[HSE06 hybrid DFT] PdPt2As2 [R-3m], on the lattice of PdPt2Sb2 (remark: without LO-TO splitting): highest-frequency Γ mode without LO–TO splitting = 179 cm-1
[MS0] TaMn4Rh [F-43m, No. 216] (remark: doubtful: the average over energy may be far from the value at the Fermi level itself, and can even change the other way): density of states within about 0.2 eV of the Fermi energy = 0.948 states/eV per atom
[BEEF-vdW] ordered MoS0.5Se1.5 [C2/m, No. 12]: density of states within about 0.4 eV of the Fermi energy = 0.524 states/eV per atom
[SCAN] Mg4AuAl [I422, No. 97]: V/N = 19.8 Å³ per atom
[MS-B86bl] W2TiMoS8 [Pmm2, No. 25]: density of states within about 0.4 eV of the Fermi energy = 0.265 states/eV per atom
[r²SCAN+SOC] Nb5Pt [C2/m, No. 12]: V/N = 17.5 Å³ per atom
[vdW-DF-cx] FeGaPb [F-43m] (remark: not the ground state): density of states within about 0.2 eV of the Fermi energy = 0.980 states/eV per atom, average vF = 3.715 10⁵ m/s, spin polarization around the Fermi energy = -58.85 %, polycrystalline shear modulus in the Voigt-Reuss-Hill approximation = 23.34 GPa, Young's modulus (Voigt–Reuss–Hill average) = 62.86 GPa, elastic tensor component C11 = 111.8 GPa
[HISS] Zr2CuAs4 [P-4m2]: theoretical electronic band gap = 0.00 eV
[SOGGA11] Sn3S4Se2 [P3m1, No. 156]: theoretical electronic band gap = 1.29 eV
[r²SCAN+SOC] ZrMo2C [Cmmm]: theoretical electronic band gap = 0.00 eV
[DFT-LDA] ordered AlP0.5As0.5 [P-4m2, No. 115], uniaxial [001] strain of -1.2%: theoretical smallest direct gap = 1.249 eV
[DFT-LDA] TaCuAl2 [P4/mmm, No. 123]: density of states within about 0.2 eV of the Fermi energy = 0.254 states/eV per atom, average vF = 6.482 10⁵ m/s
[RPA@PBEsol] TaMoSiC3 [P3m1, No. 156] (remark: doubtful: it includes the strain energy of another functional's geometry): ΔHf = 0.22 eV per atom
[r2SCAN meta-GGA] Zn3Sn3Sb4P2 [Cm, No. 8]: density of states within about 0.4 eV of the Fermi energy = 0.101 states/eV per atom, ΔE_mix vs. R3m ZnSnP2 and R3m ZnSnSb2 = 27.12 meV/atom
[HSE06 hybrid DFT] MgWPd6 [P4/mmm, No. 123]: V/N = 14.9 Å³ per atom
[revTPSS] Li2MgCdAs2 [P-4m2, No. 115]: theoretical smallest direct gap = 0.971 eV
[LAK] SrNbIr2Al [I-4m2, No. 119]: ΔHf = -0.74 eV per atom
[DFT (PBEsol)] TiIrZnAl [F-43m, No. 216], uniaxial [111] strain of -2%: V/N = 14.0 Å³ per atom
[SCAN] SrAg5Ga [I-4m2, No. 119]: density of states within about 0.2 eV of the Fermi energy = 0.349 states/eV per atom
[PET-MAD-S 1.6 (machine-learned potential)] wurtzite aluminium arsenide [P6_3mc, No. 186], uniaxial [0001] strain of -1.2%: strain energy = 1.493 meV/atom, tension-positive uniaxial stress = -1.695 GPa
[DFT (PBEsol)] KNaYScTe4 [P2/m, No. 10]: orientationally averaged effective hole mass (harmonic average) = 0.285 m0, polycrystalline shear modulus in the Voigt-Reuss-Hill approximation = 18.58 GPa, Young's modulus (Voigt–Reuss–Hill average) = 46.69 GPa, highest zone-center phonon frequency of the computed cell = 216.1 cm-1, ΔE_mix vs. P2/m K2YScTe4 and P2/m Na2YScTe4 = 19.50 meV/atom, Poisson's ratio (Hill) = 0.256
[DFT-LDA] Na3LaO3 [Pm-3m, No. 221]: V/N = 15.7 Å³ per atom
[DFT (PBEsol)] ZrTaGaC [P-3m1, No. 164] (remark: without LO-TO splitting): highest-frequency Γ mode without LO–TO splitting = 654 cm-1
[DFT (PBEsol)] Al2W5 [R-3m]: density of states within about 0.2 eV of the Fermi energy = 0.772 states/eV per atom, polycrystalline shear modulus in the Voigt-Reuss-Hill approximation = 77.52 GPa, Young's modulus (Voigt–Reuss–Hill average) = 208.7 GPa, elastic tensor component C11 = 386.1 GPa, elastic tensor component C12 = 166.2 GPa, elastic tensor component C13 = 116.9 GPa
[r2SCAN meta-GGA] Mg2Cd4S3Se3 [P2/m, No. 10]: ΔHf = -0.96 eV per atom
[HLE17] ordered K2S0.5Se0.5 [R-3m, No. 166]: theoretical smallest direct gap = 3.424 eV
[DFT (PBEsol)] germanium(IV) oxide [Ama2, No. 40]: B0 = 29 GPa [observed: GeO2 (rutile structure, P42/mnm): bulk modulus = 257.6 GPa (298 K, adiabatic)]
[M05-2X] RaSr2Se3 [P-3m1, No. 164], biaxially strained by -1% in the (11-20) plane: theoretical electronic band gap = 5.13 eV
[DFT (PBEsol)] Zr2V3Al [R-3m, No. 166] (remark: without LO-TO splitting): highest-frequency Γ mode without LO–TO splitting = 375 cm-1
[HISS] Ga3AlN3As [R3m, No. 160]: theoretical electronic band gap = 0.76 eV
[PBEsol+DMFT] AlB2-type CrB2 [P6/mmm], +2.25% biaxial strain in the (11-20) plane, other dimensions held: long-time d-shell moment in the paramagnet (maximum over sites) = 1.228 Bohr magnetons, largest equal-time local magnetic moment of any d shell = 2.238 Bohr magnetons, quasiparticle mass enhancement factor m*/mb = 3.029
[PET-OMat-S (machine-learned potential)] ordered Zr0.5Ti0.5Fe [P4/mmm, No. 123]: B0 = 161 GPa